At the r2SCAN+rVV10 level, an I atom (bonded to Si) of intact adsorbed SiH2I2 on hydroxylated wurtzite ZnO(0001), with 5.6 bridging OH per nm² (coverage 0.92 per nm²) (remark: the slab has an unscreened polarization field; at best metastable, as a reacted form is lower; a bond of the surface opens) shows a bond length I-Si of 2.57 Å and a height above the adsorbate-free surface's top heavy atom of 1.4 Å.